Calculations on a surface W atom (bonded to 10 W, and to F of the adsorbate; 0.1 Å above the adsorbate-free surface's top heavy atom; one of 4 alike) beside reacted SiF4 (split into F3Si (on W) and F (on W)) on bare W(110) (coverage 0.88 per nm²) with PBEsol ΔSCF on r²SCAN+rVV10 geometries (remark: its lab check passed, but had no case like this; other products may be lower) yield a W 4f7/2 BE (vs. E$_{F}$, one-point calibration to experiment) of 31.38 eV and a W 4f7/2 BE shift from the substrate signal of -0.01 eV. With r2SCAN, we obtain for polar orthorhombic (Pca21) Hf0.5Zr0.5O2 with Y on 12.5% of the cation sites and W on 6.25% of the cation sites (stress-free, one quasi-random Hf13Zr13Y4W2O64 cell) (remark: not checked against measurements) an arithmetic mean of the Voigt and Reuss bulk moduli of 180 GPa and an isotropic aggregate shear modulus, (G$_{V}$ + G$_{R}$)/2 of 95 GPa. Calculations on MoO(NH$_{2}$)Cl$_{2}$* → MoO(HCl)(NH)Cl* on the Mo/N-terminated β-Mo$_{2}$N(001) surface with rev-vdW-DF2 yield a d(N–H) at the transition state for the bond being cleaved of 1.55 angstrom, a r(Cl···H) of the newly forming bond in the transition structure of 1.43 angstrom, a modulus of the imaginary harmonic frequency of the transition structure on a rigid slab of 418 cm⁻¹, a q$_{ads}$(TS), net Bader charge of -1.07 e and a zero-point vibrational energy correction to the forward reaction barrier of -0.20 eV. With optB88-vdW//rev-vdW-DF2, we obtain for the reaction CH2NC* → CH2* + CN* on Co/Si-terminated CoSi(100) (remark: not checked against measurements) a ΔE$_{rxn}$ (species adsorbed separately) of -0.01 eV. With r²SCAN ΔSCF on r²SCAN+rVV10 geometries, we obtain for a surface Ru atom (bonded to 9 Ru, and to Si of the adsorbate; level with the adsorbate-free surface's top heavy atom) beside the adsorbed product of the step SiMe3(NMe2) → SiMe3* + NMe2* on clean (0001) surface of ruthenium (surface concentration Γ = 0.99 nm⁻²) (remark: its lab check passed, but had no case like this; the product may have lower forms) a Ru 3d5/2 BE (vs. E$_{F}$, one-point calibration to experiment) of 279.56 eV, a Ru 3d5/2 BE shift from the substrate signal of -0.43 eV, a ΔBE_initial(Ru 3d5/2) vs. substrate peak of -0.47 eV and a final-state term of ΔE$_{B}$(Ru 3d5/2) relative to the substrate peak of 0.04 eV. Calculations on an N atom (in C11H24N3Zr; bonded to 2 C and Zr; accepting an H bond from O; one of 2 alike) of reacted ZrCp(NMe2)3 (turned into C11H24N3Zr (with H from the slab, on O)) on Si(100)-(2×1), with one OH and one H on each dimer, and every OH on the same side of the row (coverage 0.85 per nm²) with PBEsol ΔSCF on r²SCAN+rVV10 geometries (remark: not checked against measurements; other products may be lower) yield a N 1s core-level shift relative to N bonded to 2 C and Zr in gas-phase ZrCp(NMe2)3 of -0.81 eV. With r2SCAN, we obtain for the (N$_\text{Ge}$ + P$_\text{Ge}$) complex in diamond-cubic germanium (at the measured lattice, charge 0, C3v symmetry, local vibrational mode: the 2nd highest of 3, 2-fold degenerate) an ω$_{harm}$ of 345 cm⁻¹ and a harmonic wavenumber for a supercell of 64 lattice sites with single-k-point sampling of 349 cm⁻¹. Calculations on the aqueous cleavage of the Si-O bond of SiF-O at a corner of the cage Si4O6, whose other corners bear H (a cluster model of SiO2) by HF with H3O⁺ (3 further explicit waters, etchant at 1 mol/L, its parts already together, associative path) with ωB97M-V/SMD//B3LYP-D4 (remark: this method missed its lab check) yield a gas-phase electronic contribution to the activation free energy at 25 °C of 20.9 kJ/mol, a continuum solvation term of the activation Gibbs energy ΔG‡ at 25 °C of -35.0 kJ/mol, a ZPE contribution to ΔG‡ at 25 °C of 5.7 kJ/mol, a thermal enthalpy correction to ΔG‡ (excluding ZPE) at 25 °C of -0.1 kJ/mol and a −TΔS‡ at 25 °C of 56.1 kJ/mol. With scalar-relativistic r²SCAN, we obtain for an isolated neutral Tc–La atom pair (lowest-energy spin-unrestricted solution found) a ⟨S²⟩ at 0.8 Å of 2.01, a ⟨S²⟩ at 0.9 Å of 0.75, a ⟨S²⟩ at 1 Å of 0.00, a ⟨S²⟩ at 1.1 Å of 0.00, a ⟨S²⟩ at 1.2 Å of 0.00 and a ⟨S²⟩ at 1.3 Å of 0.00. With HSE06 on r²SCAN geometries, we obtain for an O atom (bonded to 1 In and 3 Zn; 2.63 Å from the defect) at an O vacancy (charge 0; the missing O was bonded to 1 In and 3 Zn; nearest metals Zn at 1.6 Å, In at 1.7 Å, Zn at 1.8 Å, Zn at 2.8 Å and Zn at 3.3 Å) in InGaZnO$_{4}$ (amorphous) (remark: such values missed their lab check; a learned potential made the glass; includes a lasting rearrangement of the glass; the sign means little, as η is near 1) a C_Q (e²qQ/h) of ¹⁷O of 1.62 MHz. Calculations on the Ti(OH)$_{3}$-NH$_{2}$ + HF reaction in water (Ti–N cleavage, cluster model of an oxidized Ti nitride surface) (microsolvated by 3 extra waters, 1 mol/L etchant, metal binds the entering ligand first) with LC-ωPBE-D3(BJ)/SMD//B3LYP-D4 (remark: this method missed its lab check; the metal has fewer neighbors than in many solids, so may react far more easily than its film; the metal may hold too few waters; ωB97M-V's barriers on metals are below measured ones) yield a Δ‡G at 25 °C (greatest increase from the reactants or any preceding local minimum) of 36.3 kJ/mol and a log10 of the per-bond transition state theory rate in s⁻¹ at 25 °C in 1 M etchant of 6.4. Calculations on the acid dissociation [AuCl$_{2}$(H$_{2}$O)$_{2}$]⁺ ⇌ [AuCl$_{2}$(OH)(H$_{2}$O)] + H⁺ in water with r²SCAN-D4/SMD//B3LYP-D4 with 12 explicit outer waters (remark: the same calculation in ωB97M-V/SMD missed its lab check; the method's mean absolute error on like measurements is 2.6 log units) yield an acidity constant pK_a at 25 °C of -1.7. With LAK on r²SCAN geometries, we obtain for an O atom (bonded to 2 In and 1 Ga at 1.83 to 2.09 Å) in In-Ga-O in the amorphous phase (In:Ga at. ratio 3:1) (quenched sample no. 1, free of defects) (remark: such values missed their lab check; a learned potential made the glass) a C_Q (e²qQ/h) of ¹⁷O of 4.97 MHz. Calculations on calcium and vanadium co-doped AlN, rocksalt phase, at 4.17% and 2.08% of the cation sites, respectively (stress-free, Al$_{45}$Ca$_{2}$VN$_{48}$ SQS supercell, one configuration) with LDA (remark: the same calculation in r2SCAN+rVV10 missed its lab check) yield an energy relative to the wurtzite phase of 191.3 meV per formula unit. Calculations on gaseous CH3CHNNNCH(CH3)2 with ωB97M-V//ωB97X-D3(BJ) (remark: not checked against measurements) yield an adiabatic IP of 8.09 eV. With PW6B95-D3(BJ)//ωB97X-D3(BJ), we obtain for the reaction RhCl(CO)$_{2}$(g) + SiH$_{4}$(g) → Rh(SiH$_{3}$)(CO)$_{2}$(g) + HCl(g) (remark: not checked against measurements; the saddle lies below the separated products) a H(TS) − H(separated reactants) at 298 K on the singlet (S = 0) surface of 8.9 kJ/mol. Calculations on a (110)-oriented surface of NiSi$_{2}$ (nickel disilicide) (fluorite structure, unreconstructed, terrace ending in a whole Si-Ni-Si layer, vicinal to (111), third lowest-energy edge termination in PBEsol at midway chemical potentials, whose least coordinated atom is Si with 3 neighbours, with 1 more Si atom per period than the crystal and its terraces would have) with RPBE on rescaled PBEsol geometries (remark: not checked against measurements) yield a surface energy (chemical potentials midway between the pure elements' limits) of 1.7 J m-2. With CCSD(T)//ωB97X-D3(BJ), we obtain for the gas-phase ion-pair formation e⁻ + tBuOH → CH3C(CH2)(CH3)OH⁺ (rearranged) + H⁻ + e⁻ (parent molecule: tert-butanol) (remark: not checked against measurements) a thermochemical threshold E$_{th}$(0 K) of 9.56 eV. With rev-vdW-DF2, we obtain for SiH(NMe2)3 adsorbed on TiN(111), with a full layer of O in the places of the next N, and H on one O in three (associative (non-dissociative) adsorption at 1.08 nm⁻²) (remark: not checked against measurements; an idealized termination) a ΔE$_{ads}$ (negative means binding) of -1.02 eV. Calculations on Y3SnC (Pm-3m) (r2SCAN structure) with r²SCAN + SOC + Boltzmann transport with a constant relaxation time (remark: the same calculation in r2SCAN missed its lab check on Hall coefficients for a constant mean free path) yield an ordinary Hall effect (OHE) coefficient at 295 K (weak field, negative for electrons) of -6.47 ×10⁻¹⁰ m³/C. Calculations on wurtzite AlN with 41.7% In on the cation sublattice (zero stress, single Al$_{28}$In$_{20}$N$_{48}$ SQS, homogeneous polarization switching via the nonpolar h-BN-like phase) with r²SCAN+rVV10 (remark: this method missed its lab check; real films switch at far lower fields) yield an intrinsic coercive field from max. dE/dP along the path, forward switching of 35.4 MV/cm and an E$_{c}$,int from the path's maximum slope, backward direction of 35.9 MV/cm. Calculations on an O atom (neighbours Ga at 1.94 Å (which has 4 O), Ga at 1.98 Å (3 O), In at 2.23 Å (6 O), In at 2.41 Å (5 O); 1.71 Å from the defect) at an O vacancy (charge 0; the missing O was bonded to 1 In and 2 Ga; nearest metals Ga at 1.4 Å, In at 1.9 Å, Ga at 2.0 Å, In at 3.5 Å and In at 3.6 Å) in amorphous indium gallium zinc oxide with an atomic ratio of In:Ga:Zn = 4:1:1 (spectrum broadened by 1 eV, photon energies calibrated using the experimental ZnO peak) with LAK with a full core hole on r²SCAN geometries (remark: such values missed their lab check; a learned potential made the glass) yield a leading-edge position of the O K-edge XAS at σ$_{abs}$ = 0.25 Mb of 531.91 eV, an O K-edge XAS centroid (528–548 eV) of 538.07 eV, a photon energy of the 1st of 2 absorption maxima at the oxygen K edge of 533.6 eV and an O K-edge absorption peak energy (2nd of 2 peaks) of 536.9 eV. With scalar-relativistic PBE0, we obtain for an isolated pair of neutral Xe and Ta atoms (lowest electronic state found, head-on collision, by centre-of-mass energy) (remark: not checked against measurements) a r$_{min}$ at 300 eV of 1.012 angstrom, a r$_{min}$ at 1000 eV of 0.751 angstrom and a r$_{min}$ at 3000 eV of 0.553 angstrom. With ωB97M-V//r²SCAN+rVV10, we obtain for ZnEt2 adsorbed on bare anatase TiO2(101) (coverage 0.52 per nm², intact) (remark: not checked against measurements) a ΔE$_{ads}$ (negative means binding) of -0.93 eV.